Computed values

[ωB97X-D3(BJ)] gas-phase abstraction TiCpCl3 + SiH3 → TiCpCl2 + SiH3Cl: first reactant's reacting Ti–Cl bond length = 2.21 Å, Ti-Cl Mayer BO (reacting bond, reactant 1) = 1.14, atomic charge of Ti in the first reactant from Hirshfeld population analysis = 0.35 e
[ωB97X-D3(BJ)] the transition state of the gas-phase abstraction TiCl4 + CH3 → TiCl3 + CH3Cl, doublet path: Ti-Cl distance (breaking bond) = 2.18 Å, Ti-Cl Mayer bond order (breaking bond) = 1.05, d(C–Cl) of the forming bond = 2.36 Å, C–Cl Mayer bond order (forming bond) = 0.30
[ωB97X-D3(BJ)] transition state of the gas-phase silylation TiCpCl3 + Si2H6 → Ti(SiH3)CpCl2 + SiH3Cl, on the S = 0 spin surface: Ti-Cl distance (breaking bond) = 2.45 Å, Ti-Cl Mayer bond order (breaking bond) = 0.69, breaking Si-Si bond distance = 2.62 Å, MBO(Si–Si) for the bond being broken = 0.48, d(Ti–Si) of the forming bond = 2.70 Å, Ti–Si Mayer bond order (forming bond) = 0.56
[ωB97X-D3(BJ)] reaction Ti(CH3)Cl3(g) + Si2H6(g) → Ti(SiH3)(CH3)Cl2(g) + SiH3Cl(g): first reactant's reacting Ti–Cl bond length = 2.17 Å, Ti-Cl Mayer BO (reacting bond, reactant 1) = 1.15, atomic charge of Ti in the first reactant from Hirshfeld population analysis = 0.45 e, Si-Si bond length (reacting bond, second reactant) = 2.33 Å, Mayer bond order of the reactive silicon–silicon bond in reactant 2 = 0.95, Hirshfeld stockholder charge on the Si atom where the second reactant reacts = 0.2 e
[ωB97X-D3(BJ)] gas-phase reaction TiCl4 + HI → TiCl3I + HCl: first reactant's reacting Ti–Cl bond length = 2.16 Å, Ti-Cl Mayer BO (reacting bond, reactant 1) = 1.20, atomic charge of Ti in the first reactant from Hirshfeld population analysis = 0.42 e, R_H–I (reacting bond in reactant 2) = 1.61 Å, Mayer bond order in reactant 2 of the H–I bond involved in the reaction = 0.99
[ωB97X-D3(BJ)] TiCl4···(CH3)3CNH2 reactant complex on the gas-phase protonolysis pathway to Ti((CH3)3CNH)Cl3 + HCl, spin singlet: r(Ti–Cl) of the scissile bond = 2.21 Å, Mayer bond order (MBO) of the Ti–Cl bond cleaved during the reaction = 1.09, r(H–N) of the scissile bond = 1.02 Å, Mayer bond order (MBO) of the H–N bond cleaved during the reaction = 0.95, separation of the titanium and nitrogen atoms between which the reaction forms a bond = 2.31 Å, Mayer bond order of the Ti–N bond formed in the reaction = 0.42
[ωB97X-D3(BJ)] gaseous TiCl3(NEtMe)⁺, doublet, cation of: trichloro(ethylmethylamido)titanium (remark: the ion is at best metastable): Ti–Cl interatomic distance (central atom to ligand) = 2.129 Å, Ti-N internuclear distance = 2.032 Å, minimum Cl-Ti-Cl angle = 113 °, widest Cl–Ti–Cl angle = 114 °, minimum bond angle θ(Cl–Ti–N) = 103 °, widest angle at titanium between Ti–Cl and Ti–N bonds = 107 °
[ωB97X-D3(BJ)] the transition state of the gas-phase protolysis TiCpCl3 + CH3OH → Ti(CH3O)CpCl2 + HCl, singlet path: Ti-Cl distance (breaking bond) = 3.15 Å, Ti-Cl Mayer bond order (breaking bond) = 0.32, H-O distance (breaking bond) = 1.14 Å, H-O Mayer bond order (breaking bond) = 0.51, d(Ti–O) of the forming bond = 1.97 Å, Ti–O Mayer bond order (forming bond) = 0.65
[ωB97X-D3(BJ)] the gas-phase ligand exchange TiCl4 + Al(C2H5)3 → Ti(C2H5)Cl3 + Al(C2H5)2Cl: first reactant's reacting Ti–Cl bond length = 2.16 Å, Ti-Cl Mayer BO (reacting bond, reactant 1) = 1.20, atomic charge of Ti in the first reactant from Hirshfeld population analysis = 0.42 e, R_Al–C (reacting bond in reactant 2) = 1.96 Å, Mayer bond order in reactant 2 of the Al–C bond involved in the reaction = 1.03, Al Hirshfeld charge (reactant 2) = 0.57 e
[ωB97X-D3(BJ)] the gas-phase abstraction TiCl4 + CH3 → TiCl3 + CH3Cl: first reactant's reacting Ti–Cl bond length = 2.16 Å, Ti-Cl Mayer BO (reacting bond, reactant 1) = 1.20, atomic charge of Ti in the first reactant from Hirshfeld population analysis = 0.42 e
[ωB97X-D3(BJ)] homogeneous gas reaction in which Ti(CH3)Cl3 and Al(CH3)3 swap ligands to yield Ti(CH3)2Cl2 and Al(CH3)2Cl: first reactant's reacting Ti–Cl bond length = 2.17 Å, Ti-Cl Mayer BO (reacting bond, reactant 1) = 1.15, atomic charge of Ti in the first reactant from Hirshfeld population analysis = 0.45 e, R_Al–C (reacting bond in reactant 2) = 1.96 Å, Mayer bond order in reactant 2 of the Al–C bond involved in the reaction = 1.05, Al Hirshfeld charge (reactant 2) = 0.59 e
[ωB97X-D3(BJ)] transition state of the gas-phase abstraction TiCpCl3 + SiH3 → TiCpCl2 + SiH3Cl, reaction path with 2S+1 = 2: Ti-Cl distance (breaking bond) = 2.22 Å, Ti-Cl Mayer bond order (breaking bond) = 1.04, d(Si–Cl) of the forming bond = 3.04 Å, Si–Cl Mayer bond order (forming bond) = 0.12